Simulation summary

[r2SCAN+rVV10] (0001)-oriented wurtzite Al0.67Sc0.33N between short-circuited titanium-terminated TiN(111) electrodes, 8 cation planes thick, ordered alloy with zigzag chains of the rarer cation, rock-salt TiN strained to fit the film, abrupt single-domain model, with 1/3 H added for each outermost cation at its top interface (remark: not checked against measurements; the electrode is strained by up to 5.6%): difference in average electron barrier height of the two interfaces (polarization up minus down) = -0.19 eV, energy of the up-polarized state relative to the down-polarized state = -0.40 J/m2, V_top for equally stable P↑ and P↓ states (first order) = 0.17 V